DFT results

ULiN₂ (I4₁/amd), (001)-oriented surface, 11.0 Å film by DFT-PBEsol → avg. NN distance rNN 2.171 Å, z_max − z_min of the slab's atomic positions 8.124 Å, minimum atomic pair distance r_min 2.162 Å